DFT results

r2SCAN gives ordered ZnSe0.25S0.5Te0.25 in I-4, No. 82 (+1% (100) biaxial strain) a strain energy per atom of 1.155 meV per atom and a mean in-plane stress σ_∥ (positive = tensile) of 0.816 GPa.
PET-OMat-S+D3(BJ) (machine-learned potential) gives ordered In0.75Al0.25As in R3m, No. 160 (uniaxial strain ε = +2.4% along [11-20]) a strain energy per atom of 3.378 meV per atom and a uniaxial stress (tension positive) of 1.686 GPa.
MS-B86bl predicts that Fr2AgAsCl6 in Fm-3m, No. 225 (under biaxial strain of +2.4% in the (001) plane, other dimensions fixed) has a strain energy per atom of 3.073 meV per atom and a mean in-plane stress σ_∥ (positive = tensile) of 0.723 GPa.
PET-OMAD-S (machine-learned potential) predicts that InGa5Bi6 in P3m1 (-3% biaxial strain in the (0001) plane) has a strain energy per atom of 13.85 meV per atom and a mean in-plane stress σ_∥ (positive = tensile) of -2.355 GPa.
r2SCAN+D3(BJ) predicts that AgBS2 in C2/c, No. 15 (-2% (001) biaxial strain) (remark: doubtful: it relaxed to a cell whose proportions differ from the given one's by over 8%) has a strain energy per atom of 4.589 meV per atom and a mean in-plane stress σ_∥ (positive = tensile) of -2.031 GPa.
r2SCAN+rVV10 gives Ca2LaTaO6 in R-3, No. 148 (+1.6% (0001) biaxial strain) a strain energy per atom of 7.008 meV per atom and a mean in-plane stress σ_∥ (positive = tensile) of 4.825 GPa.
PET-MAD-S 1.6 (machine-learned potential) gives NbRuCo2 in P4/mmm, No. 123 (shear strain of +1.5% between the [001] and [110] directions) a strain energy per atom of 1.456 meV per atom and a shearing stress (τ) of 2.490 GPa.
PBEsol predicts that ordered Ge0.125Si0.875 in Pmm2, No. 25 (uniaxial strain ε = +3% along [001]) has a strain energy per atom of 6.788 meV per atom and a uniaxial stress (tension positive) of 3.654 GPa.
PBEsol predicts that ordered Cd0.25Hg0.25Zn0.5S in Cm, No. 8 (uniaxial strain ε = -0.75% along [010]) has a strain energy per atom of 0.252 meV per atom and a uniaxial stress (tension positive) of -0.489 GPa.
rVV10 predicts that SrCdAsI in R-3m (+1% biaxial strain in the (0001) plane) has a strain energy per atom of 1.302 meV per atom and a mean in-plane stress σ_∥ (positive = tensile) of 0.620 GPa.
r2SCAN+D3(BJ)-ATM gives n = 2 Ruddlesden–Popper Sr3Ti2O7 (+0.8% (001) biaxial strain) a strain energy per atom of 1.600 meV per atom and a mean in-plane stress σ_∥ (positive = tensile) of 2.458 GPa.
PET-OMat-S (machine-learned potential) gives CsCo2P2 in I4/mmm, No. 139 (uniaxial strain ε = -1.6% along [001]) a strain energy per atom of 0.880 meV per atom and a uniaxial stress (tension positive) of -0.858 GPa.
PET-OMAD-S (machine-learned potential) gives CsF2 in I4/mmm, No. 139 (shear strain of +1.8% between the [110] and [001] directions) a strain energy per atom of 0.259 meV per atom and a shearing stress (τ) of 0.189 GPa.
PBEsol gives ramsdellite-type TiO2 (+2.4% (100) biaxial strain) a strain energy per atom of 8.891 meV per atom and a mean in-plane stress σ_∥ (positive = tensile) of 5.040 GPa.
PBEsol predicts that rock-salt MgO (shear strain of +3% between the [001] and [110] directions) has a strain energy per atom of 3.776 meV per atom and a shearing stress (τ) of 4.332 GPa.
SevenNet-0 (machine-learned potential) gives Pb3MgSe2Te2 in R3m (+1% biaxial strain in the (10-10) plane) a strain energy per atom of 1.204 meV per atom and a mean in-plane stress σ_∥ (positive = tensile) of 0.636 GPa.
PBEsol gives rock-salt AlN (under biaxial strain of +2.4% in the (001) plane, other dimensions fixed) a strain energy per atom of 16.71 meV per atom and a mean in-plane stress σ_∥ (positive = tensile) of 12.84 GPa.
MACE-MPA-0+D3(BJ) (machine-learned potential) predicts that YVO4 in I41/amd, No. 141 (shear strain of +1.5% between the [001] and [100] directions) has a strain energy per atom of 0.388 meV per atom and a shearing stress (τ) of 0.608 GPa.
rVV10 gives NaAcSbH in P-6m2, No. 187 (uniaxial strain ε = +1% along [0001]) a strain energy per atom of 0.540 meV per atom and a uniaxial stress (tension positive) of 0.733 GPa.
PBEsol predicts that zinc-blende MgSe in F-43m (+2.4% biaxial strain in the (001) plane, other dimensions held) has a strain energy per atom of 8.501 meV per atom and a mean in-plane stress σ_∥ (positive = tensile) of 2.217 GPa.
MS-B86bl predicts that LiTiRhPb in F-43m, No. 216 (uniaxial strain ε = +0.5% along [001]) has a strain energy per atom of 0.111 meV per atom and a uniaxial stress (tension positive) of 0.578 GPa.
vdW-DF-cx predicts that tetragonal zircon BiVO4 in I41/amd (+2.25% biaxial strain in the (001) plane, other dimensions held) has a strain energy per atom of 10.00 meV per atom and a mean in-plane stress σ_∥ (positive = tensile) of 4.431 GPa.
rVV10 gives ordered MgBr0.5I1.5 in Pm, No. 6 (uniaxial strain ε = -1.5% along [010]) a strain energy per atom of 1.059 meV per atom and a uniaxial stress (tension positive) of -0.675 GPa.
r2SCAN+rVV10 predicts that 2H-MoTe2 (under biaxial strain of -3% in the (0001) plane, other dimensions fixed) has a strain energy per atom of 25.36 meV per atom and a mean in-plane stress σ_∥ (positive = tensile) of -5.447 GPa.